{"compound": "pre-reactive complex for the protonolysis reaction MoI4 + H2O2 → Mo(OOH)I3 + HI in the gas phase", "system": "triplet", "method": "ωB97X-D3(BJ)", "Mo-I internuclear distance for the bond broken in going from reactants to products [Å]": 2.58, "Mayer bond order (MBO) of the Mo–I bond cleaved during the reaction": 1.13, "H-O internuclear distance for the bond broken in going from reactants to products [Å]": 0.98, "Mayer bond order (MBO) of the H–O bond cleaved during the reaction": 0.93, "Mo-O bond distance (bond that forms during the reaction) [Å]": 2.33, "Mayer bond index of the Mo-O bond that the reaction creates": 0.30}
{"compound": "the gas-phase protolysis MoOCl2I2 + HI → MoOClI3 + HCl", "method": "ωB97X-D3(BJ)", "newly formed Mo–I bond distance in product 1 [Å]": 2.73, "Mayer bond order of the new Mo-I bond in the first product": 1.04, "Hirshfeld charge of Mo in the first product [e]": 0.60, "distance between the newly bonded H and Cl atoms in the second product [Å]": 1.28, "MBO of the newly formed H–Cl bond in product 2": 0.99}